DFT results

Within BEEF-vdW, Bi2Sb4As3Se3 [P-1] (remark: doubtful: it includes the strain energy of another functional's geometry) is found to have an alloy formation enthalpy from the R$\bar{3}$m parent compounds Bi$_2$AsSe and Sb$_2$AsSe of 2.465 meV per atom.